First-principles data

compound	symmetry	functional	remark	E_form [eV/atom]
Ge2BiSbTe5	Cm, #8	AM05	doubtful: it includes the strain energy of another functional's geometry	-0.07
PtPdGeSi	Pmc2_1, #26	RPBE	-	-0.46
ordered Hf0.25Zr0.75O2	I-42m, #121	DFT-r2SCAN	-	-3.73
YScGa2N4	Cm, #8	DFT-PBE	-	-0.80